Simulation summary

formula; space group; case; functional; result
ordered CoGa0.5Al0.5; P4/mmm, tetragonal; -; r²SCAN; "density of states within about 0.2 eV of the Fermi level 0.504 states/eV per atom; mean Fermi velocity 2.479 10⁵ m/s; shear modulus (Hill average) 108.3 GPa; Young's modulus (Hill average) 275.4 GPa; elastic constant C11 291.4 GPa; elastic constant C12 157.2 GPa"
intermetallic LaMgGa2Al; I-4m2, tetragonal; -; r2SCAN+D3(BJ); density of states within about 0.2 eV of the Fermi level 0.447 states/eV per atom
intermetallic Ag4Cu; Immm, orthorhombic; -; HSE; density of states within about 0.2 eV of the Fermi level 0.222 states/eV per atom
TiAg4Al; Cmmm; -; GGA-PBEsol; "density of states within about 0.2 eV of the Fermi level 0.390 states/eV per atom; shear modulus (Hill average) 29.99 GPa; Young's modulus (Hill average) 83.54 GPa; Poisson's ratio (Hill average) 0.393; longitudinal speed of sound in a polycrystal 4.421 km/s; transverse speed of sound in a polycrystal 1.858 km/s"
ZrTiAu; Imma; -; OFR2; density of states within about 0.2 eV of the Fermi level 1.317 states/eV per atom
silver bismuth telluride Ag3BiTe4; I4/mmm, tetragonal; -; mBEEF; density of states within about 0.2 eV of the Fermi level 0.562 states/eV per atom
InCu2SiS4; I-42m, tetragonal; -; TM; density of states within about 0.2 eV of the Fermi level 0.247 states/eV per atom
Hf2V3Pt; R-3m; -1.5% uniaxial strain along [0001]; r2SCAN+D3(BJ); "density of states within about 0.2 eV of the Fermi level 0.788 states/eV per atom; energy relative to the unstrained cell 2.894 meV/atom; uniaxial stress, positive in tension -3.756 GPa"
ZrAgGa2; P4/mmm; -; GGA-PBEsol; "density of states within about 0.2 eV of the Fermi level 0.354 states/eV per atom; mean Fermi velocity 6.311 10⁵ m/s"
intermetallic Ta3W2Co; P4/mmm, tetragonal; -; HSE03; density of states within about 0.2 eV of the Fermi level 0.561 states/eV per atom
1T-VSe2; P-3m1, trigonal; applied [1-100]–[11-20] shear of +3%; rVV10; "density of states within about 0.2 eV of the Fermi level 0.545 states/eV per atom; mean Fermi velocity 2.752 10⁵ m/s; spin polarisation near the Fermi level 9.88 %; largest spin moment on one atom 0.841 μB; energy relative to the unstrained cell 2.506 meV/atom; shear stress 1.290 GPa"
intermetallic Ir2AgZn3; Cmmm, orthorhombic; -; SOGGA; density of states within about 0.2 eV of the Fermi level 0.200 states/eV per atom